Computed values

HISS gives interstitial oxygen in amorphous In₂O₃ (at a site where it rests at charge 0 as a peroxide ion, with O bonded to In at 2.17 Å, In at 2.46 Å, In at 2.46 Å, and O bonded to In at 2.12 Å, In at 2.22 Å, Fermi level at the conduction band minimum, against ½O2) (remark: a learned potential made the glass; not checked against measurements, and a related check on crystals missed; one site in one model; may include the glass's own relaxation) a formation energy of the defect in the -2 charge state of -1.55 eV.